First-principles data

At the LAK + Landauer transport level, S at the Σ5 (310)[001] symmetric tilt grain boundary of Cu (fcc) (substituting for Cu, 1.24 solute atoms per nm²) (remark: the same calculation in r2SCAN missed its lab check on pure metals' clean boundaries; may not be converged) shows a solute-induced increase in specific grain boundary resistance of 0.15 fΩ m², a specific resistance of 0.308 fΩ m², an average reflection probability R of 26.0 % and a G/A (Landauer) of 0.8451 ×10¹⁵ S/m².
At the r²SCAN + Landauer transport level, Ti at the symmetric Σ7 (21-30)[0001] tilt GB in hexagonal close-packed Ru (substituting for Ru, 3.28 solute atoms per nm²) (remark: this method missed its lab check on pure metals' clean boundaries; may not be converged) shows a solute-induced increase in specific grain boundary resistance of 0.118 fΩ m², a specific resistance of 0.694 fΩ m², an average reflection probability R of 50.4 % and a G/A (Landauer) of 0.7264 ×10¹⁵ S/m².
At the LDA + Landauer transport level, Mn at the Σ19 (116)[1-10] symmetric tilt grain boundary in bcc Mo (substituting for Mo, 1.63 solute atoms per nm²) (remark: the same calculation in r2SCAN missed its lab check on pure metals' clean boundaries; what a magnetic solute adds depends strongly on the functional; the functionals differ on the solute's moment; may not be converged; its magnetic state is unsure) shows a solute-induced increase in specific grain boundary resistance of -0.061 fΩ m², a specific resistance of 0.747 fΩ m², an average reflection probability R of 49.0 % and a G/A (Landauer) of 0.6562 ×10¹⁵ S/m².